Ca2HfIr4Ge3 in P-4m2 by DFT-r2SCAN -> d_NN(Ir–Ge) 2.47 Å, d_NN(Hf–Ir) 2.60 Å, d_NN(Ca–Ge) 3.16 Å